hydroxylated monoclinic HfO2(-111), with 2.3 terminal OH, 2.3 bridging OH and 2.3 H2O per nm², surface O atom (bonded to 3 Hf, and to Mo of the adsorbate; 1.4 Å below the adsorbate-free surface's top heavy atom) beside intact adsorbed MoF6, coverage 0.76 per nm² / HSE06 ΔSCF on r²SCAN+rVV10 geometries (remark: its lab check passed, but had no case like this; a bond of the surface opens) / O 1s binding energy (referenced to the vacuum level of the adsorbate-free surface, calibrated to one measured line) 536.08 eV / binding energy offset of the oxygen 1s photoemission peak from the substrate's own peak 1.35 eV
clean RuAl(110), C atom (bonded to 3 H and Al, and to Ru of the surface) of intact adsorbed AlMe2(OiPr), areal coverage of 1.00 per square nanometer / PBEsol ΔSCF on r²SCAN+rVV10 geometries (remark: not checked against measurements; at best metastable, as a reacted form is lower) / core-level C 1s binding-energy shift (relative to C bonded to 3 H and Al in gaseous AlMe2(OiPr), 1.95 Å from its heavy neighbour, after adding the adsorbate-free surface's work function) -1.15 eV